First-principles data

* WAs₂ [C2/m], Sc at the W position (Sc_W), 1 of 12 replaced: PET-OMat-S (machine-learned potential) substitution energy -1.91 eV
* NaCuHf2Se5 [P21/m], Zn substituting for Cu, 1 in 4: PET-OMat-S (machine-learned potential) substitution energy 0.01 eV